First-principles data

crystal  space group  system  functional  remark  result
B₅InN₅P  P3m1, No. 156  -  r2SCAN+D3(BJ)  -  atomic volume 10.4 Å3/atom
MnO₃Sb  I4mm, No. 107  -  r2SCAN+rVV10  -  net magnetization 0.00 μB per atom
AgAlCu  P3m1, No. 156  -  PBEsol  -  atomic volume 14.6 Å3/atom
AgCo₂Cu  P3m1, No. 156  -  PET-OMat-S (machine-learned potential)  -  formation energy per atom 0.22 eV per atom
O₅TaV  Pmn2₁, No. 31  (010) in-plane biaxial strain of -0.8%  PBE0+D3(BJ)  -  computed minimum vertical band gap 4.213 eV
BiBr₁₂Cs₄Nb  R3̄m, No. 166  -  PBE  -  hole effective mass (harmonic mean over directions) 2.627 m_e
InS₂Se₂V  Cm, No. 8  uniaxially strained by +1.5% along [001]  PBE+D3(BJ)  -  net magnetization 0.33 μB per atom
ZnIn2O4  -  sheet  PBEsol  doubtful  WF 6.40 eV